- gas-phase reaction Ga(SiH3)Cl2 → GaCl2 + SiH3: CCSD(T)//PBE0-D3(BJ) (remark: not checked against measurements) ΔH_diss(298 K) of the bond 291.0 kJ/mol
- gas-phase reaction Mo(CO)5(N2) → Mo(CO)4(N2) + CO: ωB97M(2)//PBE0-D3(BJ) (remark: this method missed its lab check) ΔH_diss(298 K) of the bond 161.9 kJ/mol